Simulation summary

interstitial H near the interface of SiO2 on relaxed Si0.25Ge0.75(001), distance to interface 2 = 5.7 Å, in a-SiO2, CN(O) = 1 at q = +1, CN(Si) = 1 at q = -1 by HSE06 hybrid DFT (remark: one site in one model; its depth differs with its charge; this method missed its lab check) -> defect transition level (+1/-1) above E_V of Si0.25Ge0.75 0.18 eV, E_C − E_t (+1/-1, Si0.25Ge0.75) 0.65 eV, trap energy E_T − E_V for the +1/-1 transition, with respect to the a-SiO2 valence band 4.57 eV, trap depth below the conduction band of amorphous SiO2, +1/-1 transition 2.91 eV